Computed values

Within ωB97M-V//r2SCAN+rVV10, the etch step (*O)Si(CH3)3 + HF(g) → (*O)SiF(CH3)2 + CH4(g) (HF replacing CH3) on α-cristobalite SiO2(101) with 2.4 OSiMe3 and 2.4 OH per nm² (1.63 nm² cell) (remark: not checked against measurements; a better way to the gas may need less) is found to have a product desorption energy of 0.18 eV. Within ωB97M-V//r2SCAN+rVV10 with a CCSD(T) cluster correction, the reaction PH3(g) + Cl* → PH2* + HCl(g) (exchange with a surface group; the two bonds swap partners) at a surface Si atom on chlorine-passivated silicon (001) surface with 2×1 periodicity (slab model with a 2.36 nm² lateral cell) (remark: not checked against measurements; includes a rearrangement after desorption) is found to have a desorption energy of the gaseous product of -0.29 eV.